First-principles data

Task: estimate the PBEsol result for W4GaGe (space group P4/mmm).
Answer: energy of formation 0.18 eV/atom

Task: estimate the r²SCAN+SOC result for SrCu5 (space group F-43m).
Answer: energy of formation 0.09 eV/atom

Q: What does OFR2 give for Sr₄SnAs (space group Cmcm)?
A: The energy of formation is -0.75 eV/atom.

Task: estimate the LDA result for RbAgO₂ (space group Pmmm).
Answer: energy of formation -0.95 eV/atom